Calculated properties

## H-covered Si(001)-2×1, reaction Ga(CH3)3(g) + H* → Ga(CH3)2* + CH4(g) (exchange with a surface group; the two bonds swap partners) at a surface Si atom, 2.36 nm² cell
r2SCAN+rVV10 results
zero-point energy correction to the activation barrier from the adsorbed state: -0.01 eV
zero-point energy of the transition state relative to that of the isolated reactants: 0.01 eV
zero-point correction to the adsorption energy of the unreacted molecule: 0.02 eV
ZPE correction to the reaction energy from separated reactants to separated products: 0.08 eV

## α-quartz SiO2(0001) with 9.7 geminal silanols per nm², etch step (*O)SiF3 + COF2(g) → *OCOF + SiF4(g) (COF2 breaking the last Si-O back bond; once the site has reacted with 1 HF), 1.44 nm² cell
r2SCAN+rVV10 results
ZPE correction to the activation energy from the adsorbed state: 0.00 eV
ZPE(TS) − ZPE(separated reactants): 0.03 eV
ΔZPE for reactant adsorption: 0.03 eV
ZPE correction to the reaction energy (separated reactants → separated products): 0.01 eV